r²SCAN run on AlN (P63mc) with O on 6.25% of the N sites (3.0×10²¹ cm⁻³), periodic array of neutral dopants, at the undoped r2SCAN lattice, no spin-orbit coupling (remark: not checked against measurements) finished: doping-induced shift of the lowest level of the split conduction band edge = -0.662 eV, unfolded spectral weight of the lowest component of the split conduction band minimum = 74 %, ΔE of the second-lowest split CBM level (doped minus undoped) = 0.542 eV, Bloch spectral weight of the next-to-lowest level of the split CB edge = 23 %